Computed values

r²SCAN+rVV10 gives Sc<sub>2</sub>GeTe [R-3m, rhombohedral] a density ρ of 5.21 g/cm³, a formation energy ΔE<sub>cp</sub> relative to the most competing phases of 20 meV/atom, a cohesive energy per atom of 4.95 eV atom⁻¹ and an electronic DOS g(E<sub>F</sub>) of 0.14 per eV per atom.

r2SCAN gives LiInS2 [I41/amd] a density ρ of 4.06 g/cm³, a formation energy ΔE<sub>cp</sub> relative to the most competing phases of 79 meV/atom and a cohesive energy per atom of 3.53 eV atom⁻¹. In experiments on LiInS2 (orthorhombic, Pna21), the density is 3.54 g/cm³.

r2SCAN predicts that SrPtSb [P-6m2, hexagonal] has a density ρ of 8.29 g/cm³, a formation energy ΔE<sub>cp</sub> relative to the most competing phases of 6 meV/atom, a cohesive energy per atom of 4.42 eV atom⁻¹ and an electronic DOS g(E<sub>F</sub>) of 0.46 per eV per atom.

r2SCAN gives Ta<sub>3</sub>V<sub>3</sub>C [I4<sub>1</sub>/amd, tetragonal] a density ρ of 11.68 g/cm³, a formation energy ΔE<sub>cp</sub> relative to the most competing phases of 166 meV/atom, a cohesive energy per atom of 6.70 eV atom⁻¹ and an electronic DOS g(E<sub>F</sub>) of 0.50 per eV per atom.

r2SCAN gives tungsten diarsenide (WAs<sub>2</sub>) [C2/m, monoclinic] a density ρ of 10.86 g/cm³, a formation energy ΔE<sub>cp</sub> relative to the most competing phases of 17 meV/atom, a cohesive energy per atom of 4.63 eV atom⁻¹ and an electronic DOS g(E<sub>F</sub>) of 0.35 per eV per atom.

r2SCAN predicts that VB<sub>4</sub> [Pnnm, orthorhombic] has a density ρ of 4.00 g/cm³, a cohesive energy per atom of 6.21 eV atom⁻¹ and an electronic DOS g(E<sub>F</sub>) of 0.31 per eV per atom.

r²SCAN+U gives bismuth chromite (BiCrO<sub>3</sub>) [P-1, triclinic] a density ρ of 7.50 g/cm³ and a formation energy ΔE<sub>cp</sub> relative to the most competing phases of -6 meV/atom. Measurements on BiCrO3 (perovskite, C2/c) find a density of 8.715 g/cm³ (from unit-cell volume).

r2SCAN gives lutetium pyrosilicate (Lu<sub>2</sub>Si<sub>2</sub>O<sub>7</sub>) [C2/m, monoclinic] a density ρ of 6.24 g/cm³, a formation energy ΔE<sub>cp</sub> relative to the most competing phases of -20 meV/atom and a cohesive energy per atom of 6.93 eV atom⁻¹. Experimentally, Lu2Si2O7 (C2/m) has a density of 6.02 g/cm³ (type C (monoclinic), powder, 293 K, pycnometer).

r2SCAN gives Sr<sub>2</sub>Mg<sub>2</sub>Ge<sub>3</sub> [Cmcm, orthorhombic] a density ρ of 4.31 g/cm³, a formation energy ΔE<sub>cp</sub> relative to the most competing phases of 33 meV/atom, a cohesive energy per atom of 3.22 eV atom⁻¹ and an electronic DOS g(E<sub>F</sub>) of 0.22 per eV per atom.

r²SCAN+rVV10 predicts that In<sub>3</sub>Sn(PF<sub>6</sub>)<sub>3</sub>Cl<sub>2</sub> [P1, triclinic] has a density ρ of 3.60 g/cm³, a formation energy ΔE<sub>cp</sub> relative to the most competing phases of 72 meV/atom and a cohesive energy per atom of 3.97 eV atom⁻¹.

r2SCAN gives Sr<sub>6</sub>V<sub>5</sub>MoO<sub>18</sub> [P-3m1, trigonal] a density ρ of 5.57 g/cm³, a formation energy ΔE<sub>cp</sub> relative to the most competing phases of 2 meV/atom, a cohesive energy per atom of 6.01 eV atom⁻¹ and an electronic DOS g(E<sub>F</sub>) of 0.21 per eV per atom.

r2SCAN gives Cu<sub>2</sub>In<sub>3</sub>Sn [Fmm2, orthorhombic] a density ρ of 8.28 g/cm³, a cohesive energy per atom of 3.02 eV atom⁻¹ and an electronic DOS g(E<sub>F</sub>) of 0.295 per eV per atom.